Computed values

Mg3STe2 [Imm2] by MS1 -> formation energy -1.1 eV/atom
Hf2N [P-3m1] by HSEsol -> density of states within about 0.2 eV of the Fermi level 0.552 states/eV per atom, mean Fermi velocity 4.023 10⁵ m/s
cubic MgPtCu$_4$ [F$\bar{4}$3m, #216] by EAM (force field) (remark: without LO-TO splitting) -> highest zone-center phonon frequency 365 cm-1
CaTiCu2 [P4/mmm] by MACE-MPA-0 (machine-learned potential) -> bulk modulus 66 GPa
NbCu3 [P4/mmm] by r2SCAN -> density of states within about 0.2 eV of the Fermi level 0.502 states/eV per atom, mean Fermi velocity 5.490 10⁵ m/s
rhombohedral KBiSTe [R3m, #160] by PBEsol -> volume 31 Å³/atom
tetragonal Ta$_2$Co [I4/mcm, #140], under biaxial strain of -1% in the (001) plane by EAM (force field) (remark: without LO-TO splitting) -> highest zone-center phonon frequency 297 cm-1
TiTa2Mo [P4/mmm] by PBEsol -> elastic Debye temperature 225.2 K